* RbZn2NpCl8 (space group R-3): r2SCAN+rVV10 saturation magnetisation μ_0M_s 0.14 T
* C6H7N3O (space group No. 15): HSE06 hybrid DFT calculated bandgap 3.6 eV